With HSE06+D3, we obtain for monoclinic C4H8N2O4 (#12) (pressurized to 2 GPa) a theoretical smallest direct gap of 4.531 eV.